Computed values

HSE06 run on SnSrS3 [Pnma] finished: calculated minimum direct band gap = 1.93 eV
HSE06 run on InLuK2Br6 [Pc] finished: calculated minimum direct band gap = 4.39 eV
HSE06 run on FeLiF4 [I4_1md] finished: calculated minimum direct band gap = 5.21 eV
HSE06 run on Lu2CI2 [R-3m] finished: calculated minimum direct band gap = 1.75 eV
r2SCAN+rVV10 run on Mo7Rb3S14Cl3 [P1] finished: calculated minimum direct band gap = 1.47 eV
HSE06 run on Pt3CdO6 [Cmmm] finished: calculated minimum direct band gap = 1.24 eV, crystallographic density D_x = 11.39 g/cc
HSE06 run on Pt3Rb2Se4 [Fmmm] finished: calculated minimum direct band gap = 2.04 eV
r2SCAN+U run on NiAg3F6 [P2_1/c] finished: calculated minimum direct band gap = 0.28 eV
HSE06 run on NdLiSe2 [P-3m1] (remark: 4f levels left out) finished: calculated minimum direct band gap = 2.60 eV
HSE06 run on CuLiTe [F-43m] finished: calculated minimum direct band gap = 2.25 eV
r²SCAN run on Cd3Mg2S5 [R3m] finished: calculated minimum direct band gap = 2.07 eV
HSE06 run on Ag3KS2 [P-3m1] finished: calculated minimum direct band gap = 3.06 eV, crystallographic density D_x = 3.97 g/cc